Calculated properties

[DFT-r2SCAN] IrAl3 [P63/mmc], Li substituting for Ir, 5.56% Li: density of states within about 0.4 eV of the Fermi level = 0.201 states/eV per atom
[DFT-r2SCAN] TaRuB (tantalum ruthenium boride) [Pmma, No. 51], Nb substituting for Ta (NbTa) (11-fold site), 1 out of 12 (remark: doubtful: the cells may differ in a second way, such as a distortion that only some of them made, so their differences needn't come from the stated change): lattice constant a = 10.79 Å, lattice constant b = 3.204 Å, lattice constant c = 6.304 Å, mean distance from the doped site to its 11 nearest neighbours = 2.641 Å, change in volume per atom = 0.099 %
[DFT-r2SCAN] RbKSr2I6 (rubidium potassium strontium iodide) [R3, No. 146], Te substituting for I (TeI) (site 1 of 2), 1 out of 18: net spin moment of the cell = 1 μB, largest spin moment on one atom = 0.701 μB
[DFT-PBEsol] Ta3W2Mo2 intermetallic [P-1, No. 2], (010) slab, 11.9 Å thin film: density of states within about 0.2 eV of the Fermi level = 0.786 states/eV per atom
[optB88-vdW] LiNbO3-type ZnPbO3 [R3c], neutral Pb vacancy, 40-atom cell, from the pure elements (remark: doubtful: it includes the strain energy of another functional's geometry): formation energy = 8.14 eV
[DFT (LDA)] CdHg2Zn2Se5 (cadmium mercury zinc selenide) [Imm2, No. 44], (010) slab, 6.3 Å thin film: ionization energy = 5.33 eV
[MS-PBEl] LaAuAs (lanthanum gold arsenide) [P3m1, No. 156], (11-20) slab, 4.4 Å thin film (remark: doubtful: it includes the strain energy of another functional's geometry): surface energy = 0.87 J/m²
[DFT-HSE06] BaAg2HfSe4 (barium silver hafnium selenide) [I222, No. 23], (001) slab, 12.8 Å thin film: electron affinity = 3.40 eV
[DFT-HSE06] Zn4CdS2Se3(100) [Imm2, No. 44], 5.9 Å thin film: computed band gap = 2.83 eV
[DFT-PBEsol] TaNb4Cu4Si4 [I4/m], Ag substituting for Cu, 1 in 8: density of states within about 0.4 eV of the Fermi level = 0.332 states/eV per atom
[DFT-r2SCAN] Sm3YRh4 [Im-3m]: density of states within about 0.4 eV of the Fermi level = 1.484 states/eV per atom, spin polarisation near the Fermi level = 66.22 %, largest spin moment on one atom = 5.244 μB, energy of mixing from SmRh and YRh in the Pm-3m structure = -32.76 meV/atom
[DFT-r2SCAN] WSi4C5 [R3m, No. 160], Nb substituting for W (NbW), 1 out of 4: substitution energy = -1.02 eV
[DFT-r2SCAN] Ir3InAl2 [P4/mmm], (110) surface, 10.5 Å film: density of states within about 0.2 eV of the Fermi level = 0.425 states/eV per atom
[HISS] TaRuCo2 [I4/mmm], (100) surface, 7.4 Å film: density of states within about 0.2 eV of the Fermi level = 0.477 states/eV per atom
[PET-OMat-S (machine-learned potential)] Ta2NbB6 (tantalum niobium boride) [P-31m, No. 162], neutral vacant Ta site (VTa), 27-atom supercell, elemental reference states: formation energy = 1.51 eV
[DFT (LDA)] Mg3CrN4 (magnesium chromium nitride) [Pmn2_1, No. 31], O substituting for N (ON) (site 2 of 3), 1 out of 16 (remark: doubtful: it includes the strain energy of another functional's geometry): substitution energy = -2.87 eV
[DFT-HSE06] Al4GaP4As [R3m, No. 160], neutral Ga-on-As antisite (GaAs), 70-atom supercell (remark: doubtful): net spin moment of the cell = 0.500 μB, largest spin moment on one atom = 0.059 μB
[DFT-PBEsol] ScAgF4 [P21/c]: hole mass (harmonic mean over directions) = 2.602 m_e, shear modulus (Hill average) = 15.88 GPa, Young's modulus (Hill average) = 40.72 GPa, Poisson's ratio (Hill average) = 0.282, longitudinal speed of sound in a polycrystal = 3.454 km/s
[DFT-HSE06] La2BiS [R-3m], Se substituting for S, 25% Se: density of states within about 0.4 eV of the Fermi level = 0.374 states/eV per atom
[DFT-r2SCAN] Tl2CoGeO6 [R3, No. 146]: density of states within about 0.4 eV of the Fermi level = 0.220 states/eV per atom, spin polarisation near the Fermi level = -92.43 %, largest spin moment on one atom = 2.658 μB
[DFT-PBEsol] ScRhGe (scandium rhodium germanide) [Pnma, No. 62], (010) slab, 8.2 Å thin film: surface energy = 1.94 J/m²
[rVV10] ZrVI6 (zirconium vanadium iodide) [P-31m, No. 162] (remark: not the ground state): largest spin moment on one atom = 2.538 μB
[r²SCAN+rVV10+SOC] ZrTiTe4 (zirconium titanium telluride) [P2/m, No. 10], Mg substituting for Ti (MgTi), 1 out of 4: density of states within about 0.4 eV of the Fermi level = 0.292 states/eV per atom
[DFT (LDA)] Sn3Pt2S10 (tin platinum sulfide) [P-3m1, No. 164], neutral native Sn interstitial (Sn_i), 45-atom supercell, elemental reference states (remark: doubtful: it includes the strain energy of another functional's geometry): formation energy = 0.10 eV
[PET-MAD-S 1.6 (machine-learned potential)] TaFr2OCl5 [I4mm, No. 107]: bulk modulus = 15 GPa
[r²SCAN+rVV10+SOC] TaW2S6 [Cm]: density of states within about 0.2 eV of the Fermi level = 0.256 states/eV per atom
[DFT-r2SCAN] NbTi2CN2 [I4mm, No. 107], neutral vacant Ti site (VTi) (next to 1 C and 5 N), 54-atom supercell, elemental reference states: formation energy = 3.80 eV
[SCAN+rVV10] HgPbTe2 [P4/mmm]: energy of mixing from PbTe and HgTe in the Fm-3m structure = 66.70 meV/atom
[BEEF-vdW] Ta2NbVN4 (tantalum niobium vanadium nitride) [P-6m2, No. 187], Fe substituting for vanadium (Fe_V), 1 out of 4 (remark: doubtful: the moment doesn't fit the electron count, so bands are partly filled on this k-mesh): computed gap between filled and empty levels = 0.000 eV
[SCAN] RbC2O2 [P-1, No. 2], As substituting for C (AsC), 1 out of 12: net spin moment of the cell = 1 μB, largest spin moment on one atom = 0.147 μB
[r²SCAN+D4] InBi2Te4 [R-3m]: density of states within about 0.2 eV of the Fermi level = 0.472 states/eV per atom
[DFT-HSE06] CaTlI3 (calcium thallium iodide), Cd substituting for Tl (CdTl) in a sheet, 1 out of 6: lattice constant a = 4.583 Å, lattice constant b = 12.87 Å, height between the outermost atoms = 4.463 Å, mean distance from the doped site to its 5 nearest neighbours = 3.371 Å, change in area per atom = -0.562 %